Task: estimate the DFT-r2SCAN result for Ru2ZnSi (space group Cmcm, no. 63).
Answer: states at the Fermi level 0.82 per eV per atom

Task: estimate the DFT-r2SCAN result for UCoAl (space group P-62m).
Answer: plasma frequency 2.56 eV, rms Fermi velocity 2.18 ×10⁵ m/s, resistivity times mean free path 21.0 ×10⁻¹⁶ Ω m², lowest plasma frequency 1.93 eV, highest plasma frequency 3.49 eV and resistivity times mean free path along best axis 12.6 ×10⁻¹⁶ Ω m²

Q: What does DFT-r2SCAN give for Rb2Pu3IrO12 (space group C2, no. 5)?
A: The formation energy is -2.2 eV per atom.

Task: estimate the r²SCAN+rVV10 result for C8H8N2Br2 (space group C2/m, no. 12).
Answer: elastic constant (C11) 24.7 GPa, elastic constant (C12) 9.8 GPa, elastic constant (C13) 9.9 GPa, elastic constant (C22) 14.7 GPa, elastic constant (C23) 2.9 GPa and elastic constant (C33) 31.7 GPa

Q: What does DFT-r2SCAN give for La2ZnP4 (space group P-4m2, no. 115)?
A: The mean Bader basin volume (La) is 20.7 Å³, the mean Bader basin volume (Zn) is 13.9 Å³ and the mean Bader basin volume (P) is 24.3 Å³.

Task: estimate the DFT-r2SCAN result for RuTa2(P2O7)3 (space group P21/c, no. 14).
Answer: computed least direct gap with spin-orbit coupling 0.35 eV

Q: What does DFT-r2SCAN give for ZrCo2Ge2 (space group I4/mmm)?
A: The field gradient Vzz (Zr) is -1.97 ×10²¹ V/m², the field gradient's asymmetry (Zr) is 0.93, the quadrupole coupling size (Zr) is 8.37 MHz, the highest NQR line (Zr) is 2.24 MHz, the field gradient Vzz (Co) is -1.65 ×10²¹ V/m² and the field gradient's asymmetry (Co) is 0.01.

Q: What does r²SCAN+rVV10 give for Dy4Te3S4 (space group C2/m)?
A: The volume is 27 Å³ per atom.

Task: estimate the r²SCAN+rVV10 result for La6SeCl8 (space group R-3).
Answer: unscreened plasma energy of free electrons 2.96 eV, least unscreened plasma energy over polarisations 0.28 eV, lowest plasmon 3.57 eV, width of clear window above plasmon 2.12 eV, sunlight absorbed by an opaque piece 50 % and daylight through a 10 nm film 48 %

Q: What does r²SCAN+rVV10 give for Tl4CeTe4 (space group C2/m, no. 12)?
A: The electron mass (along b) is 20 m_e.

Task: estimate the r²SCAN+rVV10 result for C14H8N6O2 (space group P21/c, no. 14).
Answer: energy above hull 385 meV/atom, cohesive energy 5.29 eV/atom and density 1.66 g/cm³

Q: What does DFT-r2SCAN give for YIrSb (space group Pnma, no. 62)?
A: The colour CIELAB (L*) is 69, the colour CIELAB (a*) is 3, the colour CIELAB (b*) is 0.00 and the colour CIELAB (C*) is 3.

Q: What does DFT-HSE06 give for Tl3Pb2UTe6 (space group C2/m, no. 12)?
A: The computed least direct gap is 0.76 eV.

Q: What does r²SCAN+U give for ScPuF6 (space group Fm-3m, no. 225)?
A: The other spins edge below the valence band top is 4.31 eV and the other spins edge above the conduction band bottom is 1.25 eV.

Task: estimate the r²SCAN+rVV10 result for In5Br3Cl2 (space group C2/m).
Answer: nearest neighbours (In–Cl) 3.15 Å and nearest neighbours (In–Br) 3.33 Å

Q: What does DFT-HSE06 give for MgTaMoO6 (space group P42nm, no. 102)?
A: The sizes of the largest moments within atomic spheres (Mo) is 0.53 μB.